Compound	Space group	Functional	Result
Fe1 O4 Sb1	No. 13	r2SCAN	largest local moment 3.88 Bohr magnetons; volume magnetization μ_0M 0.00 T; magnetic energy difference ΔE = E_other − E_FM (lowest-energy other order) -36 meV per magnetic atom
Yb7Pb3O2	I4/mmm	r2SCAN	largest local moment 0.21 Bohr magnetons; volume magnetization μ_0M 0.06 T; magnitude of the spin polarization at the Fermi level 91 %; magnetic energy difference ΔE = E_other − E_FM (lowest-energy other order) 0.0 meV per magnetic atom